[MS1] LiRh2Si (Fm-3m, No. 225): volume per atom = 11.7 A^3/atom
[TM] MgZrRuAg (P4mm, No. 99): volume per atom = 17.6 A^3/atom